First-principles data

beta-MoSi2, Pt_i defect | DFT (r2SCAN) (remark: may be far off, from a poor partition) | Bader charge on Pt for defect charge state q = 0: -3.08 e
anatase (TiO2), N_O defect, total magnetic moment 1 μB for q = +6 and 0 μB for q = +5, metastable configuration at q = +6 | DD-r²SCAN (remark: it has rearranged away from the named sites; one charge is never the lowest (negative U); an unsure charge correction; the carrier changes its orbital on the way; from an extrapolated curve; such barriers missed their lab check, and real ones can be far lower) | classical electron trapping barrier from configuration-coordinate potential energy curves, defect charge +6 before capture: 0.54 eV | electron capture barrier from Marcus theory (initial charge state +6): 0.88 eV
adsorbate-free Co(0001) surface, ordered monolayer of the carboxylic acid C7H5F9O2 (R-COOH → RCOO* + ½ H2, R = 1H,1H,2H,2H-perfluorohexyl), 2.72 molecules/nm², 1 per cell | rev-vdW-DF2 (remark: this kind of calculation missed its lab check; such tilts were far too large) | chain tilt angle from the surface normal: 56 °
cubic Sc2O3, Al_Sc defect, Sc sublattice position coordinated by 6 O atoms, mean separation 2.12 Å, total spin magnetization 0 μB (charge state 0), 1 μB (charge state -1) | HISS (remark: from an extrapolated curve; such barriers missed their lab check, and real ones can be far lower) | classical electron trapping barrier from configuration-coordinate potential energy curves, defect charge 0 before capture: 0.20 eV | electron capture barrier from Marcus theory (initial charge state 0): 0.21 eV
bond-breaking step CH2NH2* → CH2* + NH2* on η2-CuAl(001) (b < c < a) terminated in Al/Cu | rev-vdW-DF2 (remark: this method missed its lab check) | activation energy (Ea) relative to the adsorbed reactant state: 1.63 eV
SrTiO3 in the cubic Pm-3m structure with 3.7% of the Sr atoms replaced by La (6.2×10²⁰ cm⁻³), neutral dopants on a regular lattice, r2SCAN cell of the dopant-free crystal, SOC off | TASK on r²SCAN geometries (remark: not checked against measurements; forms that distort the whole host were lower) | zone-folding-corrected Fermi velocity ratio vF(doped)/vF(undoped band): 0.99 | spectral weight of the unfolded band at the Fermi surface: 100 % | La band character at EF: 0.2 % | wavefunction weight of the undoped band on the replaced atom at kF: 0.1 %
a-Al2O3-coated a-InGaZnO4, O atom (bonded to 2 Al at 1.69 to 1.82 Å and 1 Ga at 1.84 Å; 3.2 Å from the defect's centre; 0.1 Å into the amorphous Al2O3 from the interface) at an O vacancy with added F (charge +1; 0.7 Å into the amorphous Al2O3 from the interface) in a stack | r²SCAN ΔSCF on HSE06 geometries (remark: atoms' shifts narrowly missed their lab check; one small model of the interface; includes a wider rearrangement of the stack) | O 1s chemical shift relative to the same atom in the absence of the defect: 0.79 eV
amorphous oxide with a metal composition of In:Ga:Zn = 3:2:1, O atom (bonded to 3 In and 1 Ga; 3.98 Å from the defect) at interstitial H (charge -1; as a hydroxyl; nearest metals Zn at 2.2 Å, Zn at 2.4 Å, Zn at 2.5 Å, In at 3.0 Å and In at 3.1 Å) | DFT (r2SCAN) (remark: not checked against measurements; a learned potential made the glass; the structure isn't a minimum in HSE06; it may ionize in a larger cell; metals trap two of the electrons, and in HSE06 such forms are almost never as stable as charge +1; without the cell's charged background, about 0.2 eV higher per unit of positive charge; with the core hole its sign may differ) | ΔEB(O 1s, initial state) with respect to the pristine-film O average: 0.19 eV | ΔEB(O 1s, initial state) with respect to the same site in the defect-free cell: -0.12 eV
otherwise H-covered Ge(110), band of the Ge-H stretch of GeH bonded to three Ge (2 modes per cell) beside the reacting site before the step H2S(g) → SH* + H* (at two bonded surface atoms (bare Ge and bare Ge)), 1.4 nm² cell | rev-vdW-DF2 | average bond length for the stretching mode: 1.563 angstrom
the reaction Ru(dmbd)(CO)3* → Ru(CO)3* + dmbd* on Al-terminated RuAl(100) precovered with 1.9 CH3CH(CH2)CH3 per nm², 1.61 nm² cell, dmbd: 2,3-dimethylbutadiene | harmonic transition-state theory on rev-vdW-DF2 (remark: this method missed its lab check on clean surfaces' barriers; any barrier to entering the layer is left out; DFT didn't follow the whole path; may be too fast, as any rise to the separated fragments isn't counted) | log10(sr) at 300 °C, with sr the reactive sticking coefficient without blocking by the layer: 0.0
single quintuple layer of Al2S2Se in the α-In2Se3 type with S-Al-Se-Al-S atomic sheets from the bottom, initialized polar with the tetrahedrally coordinated metal underneath the octahedrally coordinated one, then relaxed | r²SCAN+rVV10 (remark: not checked against measurements; another form is lower than the polar one) | thickness d (outermost atomic plane to outermost atomic plane): 5.99 angstrom | vertical position of the middle anion relative to the mean of the two metal heights (positive up): 0.331 angstrom | vertical 2D polarization (up is positive): -19.16 pC/m | electrostatic potential step ΔV (upper minus lower vacuum): -2.164 V
distorted cubic TaN(100) without adsorbates, surface Ta atom (bonded to H and 5 N; 0.6 Å below the adsorbate-free surface's top heavy atom; one of 3 alike) beside intact adsorbed trisilylamine, θ = 0.65 nm⁻² | RPBE ΔSCF on r²SCAN+rVV10 geometries (remark: its lab check passed, but had no case like this; the thin slab distorts; the surface is metastable, as it has a lower form; the slab is probably too thin, so it may be 0.4 eV off; its calibration, in a metal, may not carry over; at best metastable, as a reacted form is lower; a bond of the surface opens) | Ta 4f7/2 core-level binding energy relative to EF (calibrated against one experimental peak): 23.57 eV
AlN, C_N–Y_Al complex, charge 0, spin 1/2, about C3v symmetry, nucleus: Al with 4 N at 1.90 to 1.92 Å, 2.73 Å from the atom with the most spin | hybrid DFT (HSE06) (remark: the isotropic part lacks core polarization) | a_iso(²⁷Al): -5.01 MHz | ²⁷Al dipolar hyperfine coupling b (A∥ = a_iso + 2b): 0.54 MHz
Ba+Nb co-substituted HfO2 with the tetragonal P42/nmc structure (cation-site fractions: 6.25% Ba, 12.5% Nb), 0 GPa, Hf26Nb4Ba2O64 quasirandom supercell, single configuration | r²SCAN+rVV10 (remark: the tetragonal cell is distorted, and is tetragonal only on average) | average effective coordination number of O: 2.9 | mean O bond length: 2.099 angstrom
reactant complex of the gas-phase abstraction Ru(cod)(CO)3 + O → Ru(cyclo[CH2CH2CHCHCH2CHCHCH])(CO)3 + OH, triplet; cod: 1,5-cyclooctadiene | r²SCAN-D4//ωB97X-D3(BJ) (remark: not checked against measurements) | enthalpy at 298 K with respect to the infinitely separated reactants: -143.8 kJ mol⁻¹
solid Y(C14H26NO2)3 (C14H26NO2 has SMILES COCCN=C(C=C([O-])C(C)(C)C)C(C)(C)C), hypothetical molecular crystal built by substitution into the Er analogue's structure, P21/c, 4 f.u. per primitive cell | rev-vdW-DF2 | density ρ: 1.169 g/cm3 | length of the unique-axis lattice vector: 26.930 angstrom
reaction Ir(CH2CHCHCH2)(Cp)* → Ir(cyclo[CCHCHCHCH])(CH2CHCHCH2)* + H* on Ir(111) precovered with 1.9 (Cp) per nm², A = 1.61 nm² | rev-vdW-DF2 (remark: this method missed its lab check on clean surfaces' barriers; the layer has a lower arrangement that the search missed; it binds differently on the clean surface) | difference in gas-referenced transition-state energy between the covered and clean surfaces (covered − clean): 0.03 eV
metathesis reaction RuHF4 + BH3 → RuH2F3 + BH2F in the gas phase | r²SCAN-D4//ωB97X-D3(BJ) (ωB97X-V for some structures) (remark: not checked against measurements; a lower saddle may exist) | H(TS) − H(separated reactants) at 298 K, quartet path, step 2 of 2: -29.3 kJ mol⁻¹
Al(CH3CH(CH2)CH3)2F* on D0₂₃-ZrAl3(110) (Al-terminated) | rev-vdW-DF2 (remark: some starts fell apart, so it may be short-lived) | minimum Al(ads)-Al(surf) bond distance: 2.68 angstrom | nearest-neighbour Al_ads–Zr_surf distance: 2.97 angstrom | nearest-neighbour C_ads–Al_surf distance: 2.29 angstrom | nearest-neighbour F_ads–Al_surf distance: 1.88 angstrom | r_max(Al–C), adsorbate-internal bonds: 2.18 angstrom | max. C-C bond length (adsorbate): 1.55 angstrom
clean α-Al2O3(0001), reaction AlCl3* + DME(g) → AlCl3(DME)* (DME = 1,2-dimethoxyethane) at a top Al atom (originally bonded to 3 O), cell area 1.37 nm² | HSE06-D3(BJ)//r²SCAN+rVV10 (remark: not checked against measurements; a state may be metastable) | ligand uptake energy (negative = exothermic): 0.64 eV
amorphous indium zinc oxide with an atomic In:Zn ratio of 1:5, O atom (neighbours Zn at 2.03 Å (which has 4 O), In at 2.15 Å (5 O), In at 2.21 Å (5 O), In at 2.28 Å (6 O); 2.7 Å from the defect) at an O vacancy (charge 0; the missing O was bonded to 1 In and 3 Zn; nearest metals Zn at 1.7 Å, Zn at 1.8 Å, Zn at 2.1 Å, In at 2.2 Å and Zn at 2.9 Å) | LAK with a full core hole on r²SCAN geometries (remark: such values missed their lab check; a learned potential made the glass; it may ionize in a larger cell) | O K-edge onset energy relative to that of the same atom in the defect-free cell: -0.20 eV | O K-edge NEXAFS centroid shift referenced to the same atom without the defect: 0.03 eV
surface reaction RhF6(ads) + Al(ads) → RhF5(ads) + AlF(ads) on Rh(111) bearing 11.9 preadsorbed Al per nm², A = 1.01 nm² | rev-vdW-DF2 (remark: this method missed its lab check on clean surfaces' barriers; the search may have missed a lower arrangement of the layer; the saddle is mainly another motion than the bond's breaking; further bonds break past the saddle) | difference in gas-referenced transition-state energy between the covered and clean surfaces (covered − clean): -3.89 eV
the gas-phase dissociation Se(OiPr)2⁺ → Se(OiPr) + OiPr⁺ (rearranged) | ωB97M-V//ωB97X-D3(BJ) (remark: not checked against measurements) | energy of dissociation at 0 K: 0.18 eV
RhClF5···TiCl3F product complex formed by gas-phase ligand exchange between RhF6 and TiCl4, 2S + 1 = 4 | ωB97X-D3(BJ) | Rh–F distance (bond broken in the reaction): 4.38 angstrom | bond order (Mayer) of the Rh–F bond broken on going from reactants to products: 0.00 | Ti–Cl distance (bond broken in the reaction): 3.93 angstrom | bond order (Mayer) of the Ti–Cl bond broken on going from reactants to products: 0.00 | rhodium–chlorine distance for the bond that the reaction forms: 2.25 angstrom | Mayer bond order (MBO) of the Rh–Cl bond created during the reaction: 0.94